P42/mnm ZnF2(101) on R-3m RbErS2(10-14), fit 2 was studied in r2SCAN+rVV10 with HSE06 band edges (remark: 4f levels left out), where its ΔEv (film relative to the substrate) equals -3.63 eV and its ΔEc (film relative to the substrate) equals -0.635 eV.
Within r2SCAN+rVV10 with HSE06 band edges, P21/m ZrSe3(101) on P21/c Ba2Bi2O5(100) is found to have a ΔEv (film relative to the substrate) of 1.58 eV and a ΔEc (film relative to the substrate) of -0.197 eV.
Pa-3 ZnSe2(100) on Pmn21 Cu2MgSiS4(110) was studied in r2SCAN+rVV10 with HSE06 band edges, where its ΔEv (film relative to the substrate) equals -0.00971 eV and its ΔEc (film relative to the substrate) equals -1.46 eV.
a film of LaOF (100) on InP (110) was studied in r2SCAN+rVV10 with HSE06 band edges, where its ΔEv (film relative to the substrate) equals -2.61 eV and its ΔEc (film relative to the substrate) equals 2.40 eV.